DFT results

| Formula | Functional | Remark | Electronic permittivity of the film along the normal |
|---|---|---|---|
| trigonal GeO2(10-10)/single-layer MoSe2 | r²SCAN+rVV10 | this method missed its lab check | 3.00 |
| HfSiO4(110)/TiC(100) | r²SCAN+rVV10 | this method missed its lab check | 3.67 |
| epitaxial SrHfO3 on Ge(001), with 0 added O atoms | r²SCAN+rVV10 | not checked against measurements | 4.20 |
| SiO2(001) (I-42d) (distorted by relaxation)/HfN(100) | r²SCAN+rVV10 | this method missed its lab check | 2.25 |